Computed values

Calculations on the cleavage of the Si–Cl bond in SiH3-Cl by aqueous HF (1 M etchant, 3 more waters treated explicitly, associative channel) with ωB97M-V/SMD//B3LYP-D4 (remark: this method missed its lab check; rough, as its top isn't a saddle) yield a gas-phase electronic energy term in the Gibbs free energy barrier ΔG‡ at 25 °C of 252.6 kJ mol⁻¹, a continuum solvation correction ΔΔG_solv to the free-energy barrier at 25 °C of -254.9 kJ mol⁻¹, a ZPE contribution to ΔG‡ at 25 °C of 4.9 kJ mol⁻¹, a thermal enthalpy part of the Gibbs energy barrier at 25 °C of 4.9 kJ mol⁻¹ and an entropy term (-TΔS) of the free energy barrier at 25 °C of 28.6 kJ mol⁻¹.

Calculations on the reaction Mo(PhEt)2 → C16H19Mo* + H* (by C-H scission; Mo(PhEt)2 = bis(ethylbenzene)molybdenum) at a full inhibitor layer of acetylacetone (enol) (bound by Hacac → C5H7O2* + ½ H2; 3.3 per nm²), less one molecule per cell, on bare Mo(110) (1.54 nm² cell) with r²SCAN+rVV10 yield a Bader partial charge on the reacting C atom in the transition-state structure of -0.25 e and a Bader partial charge on the reacting H atom in the transition-state structure of -0.16 e.

Calculations on the reaction Ru(cod)(CO)3(g) + 1/9 (CH3)3CNH2(g) → Ru(s) + 59/18 CH3CCH(g) + 3/2 CO2(g) + 1/9 HCN(g) (cod: 1,5-cyclooctadiene) with ωB97M-V with measured sublimation enthalpies (remark: this method missed its lab check) yield a heat of reaction at 298 K (ΔH) of 4.02 eV.

Calculations on Ce_{Al} in w-aluminium nitride (defect charge of +1) with PBEsol yield a Ce–N distance to the 3 nearest N neighbors of 2.14 angstrom, a k_stretch(Ce–N) for the 3 nearest N atoms of 10.6 eV/Å², a distance between Ce and its 4th closest N neighbour of 2.22 angstrom and a spring constant along the line from cerium to the 4th closest nitrogen atom of 7.7 eV/Å².

With r2SCAN, we obtain for Cu at the fcc Al Σ7 (321)[-111] symmetric tilt GB (most favorable interstitial site, 1 solute per 1.19 nm² of boundary) (remark: this method missed its lab check) a solute segregation energy, referenced to a substitutional site in bulk Al (negative values favour segregation) of -0.33 eV.

Calculations on C49 zirconium disilicide with TASK (remark: not checked against measurements) yield an areal ballistic conductance for transport normal to the (111) plane of 0.331 ×10¹⁵ S/m² and a direction-averaged specific Sharvin conductance of 0.301 ×10¹⁵ S/m².

Calculations on the band of the scissor of CH2 bonded to C and N (mixed with the antisymmetric deformation of CH3 bonded to N; the higher in wavenumber of 2 such; one mode per cell) at the reacting site before the step O-H* + O-Hf(NEtMe)3* → (O)2Hf(NEtMe)2* + HNEtMe (earlier: Hf(NEtMe)4 binds at O-H and loses NEtMe as HNEtMe) on a-SiO2 terminated by OH at an areal density of 4.1 nm⁻² (in-plane cell area of 1.5 nm²) with r²SCAN+rVV10 (remark: such values missed their lab check in r2SCAN+rVV10; one small patch, and a learned potential made the glass) yield a harmonic wavenumber of 1510 1/cm and a harmonic frequency with H replaced by D of 1104 1/cm.

With r²SCAN+rVV10, we obtain for the etch step SF6(g) → 3 F (each on 1 Ti) + SF3 (on 1 Si) (SF6 breaking its S-F bond) on bare C54-TiSi2(001) (surface area of 1.57 nm² per cell) (remark: not checked against measurements; no saddle was found; the surface is metastable, as it has a lower form) an energy barrier from the start of the reaction path of 0.00 eV.

Calculations on V_Rh at the Al-terminated (111) surface of CsCl-type RhAl (most stable bulk-truncated termination) with PBEsol (remark: not checked against measurements; this ideal face wouldn't be stable in equilibrium) yield an effective formation energy at 300 °C relative to the stoichiometric bulk crystal of 0.63 eV.

Calculations on the Σ5 (310)[001] symmetric tilt grain boundary in bcc W with RPBE (remark: not checked against measurements) yield a separation work of 5.03 J/m^2.

Calculations on Y2Rh3Sn5 (Cmc2_1) (at the r2SCAN equilibrium geometry, lattice constants ordered a < c < b) with LAK + Boltzmann transport with a constant mean free path (remark: not checked against measurements) yield an orbital magnetoresistance with the field perpendicular to the current (three-axis average, field × mean free path = 100 T nm) of 3.6 %, an orbital magnetoresistance with the field perpendicular to the current (three-axis average, field × mean free path = 1000 T nm) of 79 %, an orbital Δρ∥/ρ0 averaged over three axes at Bℓ = 100 T·nm of 1.4 % and an orbital Δρ∥/ρ0 averaged over three axes at Bℓ = 1000 T·nm of 23 %.

With ωB97M-V//ωB97X-D3(BJ), we obtain for gaseous Y(SH) (name: (sulfanyl)yttrium) an energy change on structural relaxation of the cation after vertical ionization of -0.02 eV and an anion relaxation energy (E_relaxed − E_neutral geometry) of -0.08 eV.

With r²SCAN-D4//ωB97X-D3(BJ), we obtain for the gas-phase dissociative electron attachment e⁻ + Ge(OH)(hfac) → Ge(OH) + hfac⁻ (hfac: hexafluoroacetylacetonato) (remark: not checked against measurements) a thermodynamic threshold (T = 0 K) of 0.19 eV.

Calculations on the gas-phase silylation reaction TiI4 + SiH4 → Ti(SiH3)I3 + HI with transition-state theory with Eckart tunneling on PBE0-D3(BJ)//ωB97X-D3(BJ) (remark: not checked against measurements) yield a log10 k_HPL at 100 °C (k in cm³/molecule/s) of -36.2, a log10 k_HPL at 200 °C (k in cm³/molecule/s) of -31.0, a log10 k_HPL at 300 °C (k in cm³/molecule/s) of -27.6 and a log10 k_HPL at 400 °C (k in cm³/molecule/s) of -25.1.

With transition-state theory on HSE06-D3(BJ)//r²SCAN+rVV10, we obtain for the reaction O-H* + Ru(tmm)(CO)3 → O-Ru(CO)3(tmm·H)* (Ru(tmm)(CO)3 = tricarbonyl(trimethylenemethane)ruthenium) at a full inhibitor layer of trimethoxy(propyl)silane (bound by Si(nPr)(OMe)3 + H* → SiC5H13O2* + CH4O; 2.0 per nm²) on model native oxide of W: a-WO3, 4.1 OH nm⁻² (surface cell area 1.46 nm², p = 10 Pa) (remark: not checked against measurements; a structure isn't fully relaxed; an upper limit; from a constrained structure, not a true saddle; one patch of a glass that a learned potential made; other bonds change too; the true top may be higher; with estimated vibrations) an activation energy for reaction out of the adsorbed state from the Arrhenius equation at 250 °C of 1.24 eV, a base-10 logarithm of the unimolecular rate constant from the adsorbed state in s⁻¹ at 250 °C of 1.1 and a log10 γ (γ = reaction probability per collision) at 250 °C of -11.9.

Calculations on tungsten diarsenide (C2/m) (relaxed using the r2SCAN functional, b the shortest axis and a the longest) with HSE06 + Boltzmann transport with a constant mean free path (remark: the same calculation in r2SCAN missed its lab check; so anisotropic that a polycrystal's value can lie far from the mean) yield a nH(295 K) from the magnitude of the mean Hall coefficient of 7.57 ×10²² cm⁻³ and a Hall mobility at 295 K normalized to a 1 nm mean free path of 0.283 cm²/(V s).

Calculations on one CO2 molecule in organosilicate glass (SiCOH) with one methyl group to three Si (modelled as Si30C10O55H30) (at one cell's lowest site, centred 2.47 Å from the nearest atom of the undisturbed glass, closest contact C to H 2.62 Å) with r²SCAN on r²SCAN+rVV10 geometries (remark: not checked against measurements; the glass is a bond-switching model) yield an insertion energy (from the gas phase, negative when bound) of -0.14 eV.

Calculations on Sn on C's site in 3C-SiC (F-43m) with HSE06 yield a nearest-neighbour Sn–Si distance, charge state +3 of 2.38 angstrom, an off-centre displacement of the Sn atom at charge +3 of 0.01 angstrom, a nearest-neighbour Sn–Si distance, charge state +2 of 2.32 angstrom, an off-centre displacement of the Sn atom at charge +2 of 0.04 angstrom, a nearest-neighbour Sn–Si distance, charge state +1 of 2.30 angstrom and an off-centre displacement of the Sn atom at charge +1 of 0.05 angstrom.

With HSE06 ΔSCF on r²SCAN+rVV10 geometries, we obtain for a surface Ga atom (bonded to H and 3 N; level with the surface's top heavy atom; one of 9 alike) of GaN(0001), with H on three in four of the top Ga atoms (remark: its lab check passed, but had no case like this; the slab has an unscreened polarization field; the slab's own field lowers the top's lines by roughly 0.2 eV against the substrate's) a Ga 2p3/2 core-level shift with respect to the substrate line of -0.36 eV.

Calculations on LaPd (Cmcm) with r²SCAN + Boltzmann transport (remark: this method missed its lab check) yield an electron mean free path λ along a at 295 K, from the ρλ product and the phonon-limited resistivity of 5.51 nm, a b-axis electron mean free path at 295 K, ρλ/ρph of 5.47 nm, a phonon-limited electron mean free path at 295 K along the c axis, calculated as ρλ divided by the phonon-limited resistivity of 5.37 nm, an electron mean free path along [100], weighted by contribution to the current, at 295 K of 5.90 nm, a current-weighted electron mean free path along the b axis at 295 K of 5.67 nm and an electron mean free path along [001], weighted by contribution to the current, at 295 K of 5.56 nm.

Calculations on the intermediate in the aqueous cleavage of the Si-O bond of Si(CH3)2F-OSiH3 (a cluster model of a low-k organosilicate) by OH⁻ (3 further explicit waters, etchant at 1 mol/L, associative path; at this point: adduct) with B3LYP-D4/C-PCM yield a distance between the central Si and the leaving O of 1.847 angstrom.

With r2SCAN, we obtain for cadmium(II) telluride (F-43m) (tensile axis ∥ [100], all other σij = 0) (remark: past the first instability in r2SCAN) a tensile Cauchy stress σ at a strain of 32.5% of 11.5 GPa, a tensile Cauchy stress σ at a strain of 35% of 12.2 GPa, a tensile Cauchy stress σ at a strain of 37.5% of 12.8 GPa, a tensile Cauchy stress σ at a strain of 40% of 13.2 GPa, a tensile Cauchy stress σ at a strain of 42.5% of 13.4 GPa and a tensile Cauchy stress σ at a strain of 45% of 13.3 GPa.

Calculations on Cu_{Hf} in ordered Hf0.5Zr0.5O2 (P-1) (atomically ordered alloy, growth limit most favourable to defect formation, copper and hafnium chemical potentials of -0.47 and -9.21 eV, respectively, measured from the elements) with r²SCAN with HSE06 band edges (remark: not checked against measurements) yield a formation energy at the VBM for charge state -3 of 10.39 eV and a formation energy with the Fermi level at midgap of 1.03 eV.

Calculations on the reaction Hf(NMe2)4 → Hf(NMe2)3* + NMe2* (Hf(NMe2)4 = tetrakis(dimethylamido)hafnium) on a-HfO2 with an OH site density of 6.7 sites/nm² (A = 1.19 nm² per cell) with rev-vdW-DF2//r²SCAN+rVV10 (remark: not checked against measurements; one patch of a glass that a learned potential made) yield an E(adsorbed products) − E(separated reactants) of -0.70 eV.